DFT results

## CaCu5-type LaCo5, double counting: fixed, kelvin: 600
PBEsol+DMFT at 600 K with a fixed double counting results
DMFT magnetic-ion character of the band-edge states (lesser of the two edge values, 0 if there is no gap or a broad band defines it): 0.0 %
site-averaged persistent magnetic moment μ_Co in DMFT: 0.8 μB